DFT results

compound & space group & case & theory & result \\
\hline
Sn$_4$Ge$_3$Si$_5$ & Cm, No. 8 & +2% biaxial strain in the (010) plane & PET-OMAD-S (machine-learned potential) & energy relative to the unstrained cell 7.238 meV/atom; mean in-plane stress, positive in tension 2.043 GPa \\
RbNaH$_2$O$_2$ & Pm, No. 6 & +1% biaxial strain in the (001) plane & r²SCAN & energy relative to the unstrained cell 0.457 meV/atom; mean in-plane stress, positive in tension 0.442 GPa \\
PHF2 & P212121 & -1.5% biaxial strain in the (001) plane & PET-OMat-S+D3(BJ) (machine-learned potential) & energy relative to the unstrained cell 0.545 meV/atom; mean in-plane stress, positive in tension -0.469 GPa \\
B$_5$P$_3$As$_2$ & R3m, No. 160 & -1.5% uniaxial strain along [0001] & DFT-LDA & energy relative to the unstrained cell 3.402 meV/atom; uniaxial stress, positive in tension -6.074 GPa \\
high quartz (SiO$_2$) & - & +0.5% biaxial strain in the (0001) plane & non-SCC DFTB (tight binding) & energy relative to the unstrained cell 0.281 meV/atom; mean in-plane stress, positive in tension 0.692 GPa \\
NaScF$_4$ & P$\bar{6}$, No. 174 & -1% biaxial strain in the (11-20) plane & r²SCAN & energy relative to the unstrained cell 1.487 meV/atom; mean in-plane stress, positive in tension -1.810 GPa \\
TaNb$_3$N$_4$ & Pmm2, No. 25 & +4.5% biaxial strain in the (001) plane, other dimensions held & PET-OMat-S (machine-learned potential) & energy relative to the unstrained cell 102.2 meV/atom; mean in-plane stress, positive in tension 29.42 GPa \\
SnSiO$_4$ & Cmmm, No. 65 & -2% biaxial strain in the (001) plane & SevenNet-0 (machine-learned potential) & energy relative to the unstrained cell 10.18 meV/atom; mean in-plane stress, positive in tension -8.097 GPa \\
CaB6 & Pm-3m & -1.5% uniaxial strain along [001] & MACE-MPA-0+D3(BJ) (machine-learned potential) & energy relative to the unstrained cell 2.440 meV/atom; uniaxial stress, positive in tension -5.322 GPa \\
Cs$_2$SeBr$_6$ & Fm$\bar{3}$m, No. 225 & +2.4% uniaxial strain along [111], other dimensions held & PBE+D3 & energy relative to the unstrained cell 1.451 meV/atom; uniaxial stress, positive in tension 0.510 GPa \\
tetragonal BaNi2As2 & I4/mmm & +1.5% uniaxial strain along [001] & MACE-MPA-0 (machine-learned potential) & energy relative to the unstrained cell 0.489 meV/atom; uniaxial stress, positive in tension 0.484 GPa \\
V6GeSi & Pm-3 & +1% uniaxial strain along [001], other dimensions held & PET-OMat-S (machine-learned potential) & energy relative to the unstrained cell 0.905 meV/atom; uniaxial stress, positive in tension 2.226 GPa \\